DFT results

With vdW-DF-C09, we obtain for In substituting for Ge in Sr3GeO5 (I4/mcm) (1 in 4) a total magnetization of the cell of 1 μB and a maximum site-projected spin moment of 0.224 μB.
With HSE12s, we obtain for Sr on the Ca site (Sr_{Ca}) in tetragonal Ca2Ga4PtZn3 (P-4m2) (1/8 substitution) (remark: doubtful) a DOS within ~0.4 eV of EF of 0.328 states/eV per atom.